DFT results

Formula & Symmetry & Theory & Result \\
\hline
HfCs₂O₃ & Cmcm, #63 & HSE & theoretical E_g (direct) 5.40 eV; density 6.27 g/cm3; decomposition energy (negative if stable) -59 meV/atom \\
Fe7Ni3 & C2/m & r2SCAN+DMFT at 600 K with a fixed double counting, paramagnetic & gap in the paramagnetic DMFT spectral function 0.0 eV; largest equal-time local moment ⟨m_z²⟩^(1/2) from dynamical mean-field theory (DMFT) 2.51 Bohr magnetons; largest long-time local moment (z component, paramagnetic DMFT) 2.11 Bohr magnetons \\